First-principles data

film of LaOF(100) on AlInP₂(100) [zincblende (110)] | r²SCAN+rVV10 with HSE06 band edges | valence band discontinuity ΔE_v (positive if higher in the film) -2.82 eV | conduction band discontinuity ΔE_c (positive if higher in the film) 1.39 eV
Ag(110)/MgMoO₄(110) junction | r²SCAN+rVV10 (remark: this method failed a lab check: work of separation) | work of interfacial separation 0.520 J m⁻²
melilite-type Ba₂ZnGe₂O₇, partner: Ag(111), face: (0 0 1) | DFT (r2SCAN) | work of adhesion at the interface with Ag(111) calculated with the r2SCAN functional 0.10 J m⁻²
interface of In₀.₇₅Al₀.₂₅As₀.₃₁₂₅P₀.₁₂₅Sb₀.₅₆₂₅ with ZnMgTe (Zn fraction 0.3125), coherently strained to (110)-oriented In₀.₇₅Al₀.₂₅As₀.₃₁₂₅P₀.₁₂₅Sb₀.₅₆₂₅ | HSE06 + SOC (remark: this method failed a lab check: barrier for electrons) | conduction band discontinuity ΔE_c (positive if higher in the second layer) 1.11 eV
Nb₂₁S₈(100)/Al₄C₃(0001) junction | r²SCAN+rVV10 (remark: this method failed a lab check: work of separation) | work of interfacial separation 1.85 J m⁻²
scandium selenite (#176) | DFT (r2SCAN) | shear modulus G 13 GPa | Young's modulus 31 GPa
1L-MgPSe₃/1L-ZrSeS | HSE06 with r²SCAN's spin-orbit shift | calculated band gap of the bottom layer 1.38 eV | calculated band gap of the top layer 3.04 eV
Ag₂BaSnS₄(010)/Ag₃PSe₄(010) junction | r²SCAN+rVV10 | work of interfacial separation 0.364 J m⁻² | shortest film–substrate distance 2.62 Å | interfacial dipole energy 0.0717 eV